Calculated properties

Compound  Space group  System  Functional  Computed band gap [eV]
calcium lanthanum palladium carbide Ca8La8Pd48C  P4/mmm  no spin  r2SCAN  0.00
barium zinc nickel oxide Ba2ZnNiO5  Pmc21  -  r2SCAN+U  1.40
cubic perovskite SrSiO3  -  -  HSE06  4.73
Cu2HgSnTeSe3  Cm  -  HSE06  0.29
Ba5In3HfTa3O18  P1  -  G0W0 with spin-orbit coupling  4.65
AlCrTi2Ta2O12  Cmmm  -  HSE06  3.56
cadmium tin oxide Cd6SnO8  Fm-3m  -  HSE06  1.44
Pd-Cu compound Pd2Cu  I4/mmm  -  r2SCAN  0.00